GGA-PBE predicts that tantalum tungsten nitride (TaWN2) [No. 25] ((100) biaxial strain, ε∥ = +3%, ε⊥ = 0) has an average DOS within approximately ±0.2 eV of the Fermi level of 0.440 states/eV per atom, an average band velocity magnitude at EF of 4.570 10⁵ m/s, an E_strained − E_unstrained of 44.58 meV/atom and a ⟨σ∥⟩ (tension positive) of 21.36 GPa.

vdW-DF-cx gives Au3In3N2Bi2 [No. 99] an average DOS within approximately ±0.2 eV of the Fermi level of 0.430 states/eV per atom.

GGA-PBEsol gives intermetallic TaW3Ag [No. 8] (+2% [001] uniaxial strain, lateral dimensions fixed) (remark: doubtful: the average over energy may be far from the value at the Fermi level itself, and can even change the other way) an average DOS within approximately ±0.2 eV of the Fermi level of 0.647 states/eV per atom.

GGA-PBEsol predicts that γ-TiH [No. 131] (-1.2% (001) biaxial strain) (remark: doubtful: the k-mesh, or the interpolation on it, may be too coarse) has an average DOS within approximately ±0.2 eV of the Fermi level of 0.583 states/eV per atom.

r²SCAN gives intermetallic TaW6 [No. 139] (-1.5% (001) biaxial strain) (remark: doubtful) an average DOS within approximately ±0.2 eV of the Fermi level of 0.319 states/eV per atom.

rev-vdW-DF2 predicts that TaC [F-43m] has an average DOS within approximately ±0.2 eV of the Fermi level of 0.352 states/eV per atom and an average band velocity magnitude at EF of 7.028 10⁵ m/s.

WC predicts that strontium nitride (Sr2N) [No. 166] ([0001] axis strained uniaxially by +0.8%) has an average DOS within approximately ±0.2 eV of the Fermi level of 0.286 states/eV per atom, an average band velocity magnitude at EF of 5.200 10⁵ m/s, an E_strained − E_unstrained of 0.293 meV/atom and a σ_uniaxial (tensile > 0) of 0.458 GPa.

LDA gives antifluorite Mg2Sn (remark: doubtful) an average DOS within approximately ±0.2 eV of the Fermi level of 0.084 states/eV per atom.